1. In4Al3As2P5 (space group No. 160): PET-OMat-S (machine-learned potential) volume 25 Å³/atom
2. Cu2ZnSiS2Se2 (space group No. 42): r2SCAN meta-GGA (remark: without LO-TO splitting) top optical phonon 458 cm-1
3. Ru3Ni2Al5 (space group No. 10): DFT (PBEsol) energy of formation -0.7 eV/atom
4. FrAsN2 (space group No. 227): HSE06 hybrid DFT energy of formation 0.4 eV/atom
5. BaGd2O3 (space group No. 164): DFT (PBEsol) (remark: not the ground state) density of states within about 0.2 eV of the Fermi level 0.573 states/eV per atom, spin polarisation near the Fermi level -48.17 %, shear modulus (Hill average) 72.80 GPa, Young's modulus (Hill average) 180.7 GPa, elastic constant C11 211.3 GPa, elastic constant C12 59.05 GPa
6. BaAl2O4 (barium monoaluminate) (space group No. 182), +1.5% [0001] uniaxial strain: HSE06+BSE refractive index at 589 nm with excitons 1.792; vs experiment: unstrained BaAl2O4 (P63): refractive index = 1.683 (at 589 nm)
7. Mg5InGa (space group No. 123): DFT (PBEsol) volume 22 Å³/atom
8. GaAlS2Se (space group Cm): SG4 volume 22 Å³/atom
9. KCaCoH6 (space group No. 216): HSE06 hybrid DFT calculated smallest direct gap 4.380 eV
10. LuAlSi (space group I41md): vdW-DF-cx energy of formation -0.5 eV/atom
11. ScTiMo4 (space group No. 216): HSE06 hybrid DFT Poisson's ratio (Hill average) 0.346, longitudinal speed of sound in a polycrystal 6.080 km/s, transverse speed of sound in a polycrystal 2.952 km/s, elastic Debye temperature 382.6 K
12. ordered BiAsS0.5Te2.5 (space group No. 160), cell parameters taken from Bi2Sb2STe5: rVV10 (remark: without LO-TO splitting) top optical phonon 188 cm-1
13. RhPt2Pd (space group No. 123): HSE06 hybrid DFT elastic constant C13 224.0 GPa, elastic constant C33 297.9 GPa, elastic constant C44 77.89 GPa, Poisson's ratio (Hill average) 0.391, longitudinal speed of sound in a polycrystal 4.382 km/s, transverse speed of sound in a polycrystal 1.852 km/s
14. Ca2Mg3Pd2 (space group No. 12), -1% isotropic strain within the (001) plane: r²SCAN+rVV10 volume 22 Å³/atom
15. CdHgZn5S7 (space group No. 160): HSE06 hybrid DFT calculated smallest direct gap 1.971 eV
16. RuPt2 (space group No. 63): DFT-LDA density of states within about 0.4 eV of the Fermi level 1.465 states/eV per atom